When Rb2TaOCl5 [I4mm] is calculated with r²SCAN+rVV10, the cell volume per atom is 26 Å³ per atom.